Computed values

Q: What does r2SCAN+U give for titanium sesquioxide (space group C2/m)?
A: The electron density-of-states effective mass is 2.6 mₑ, the effective conduction band density of states (300 K) is 1e+20 per cm³, the energy offset of the next same-spin conduction band is 0.39 eV, the hole effective mass is 15 mₑ, the valence-band density-of-states effective mass is 16 mₑ and the 300 K effective density of valence-band states NV is 1.6e+21 per cm³.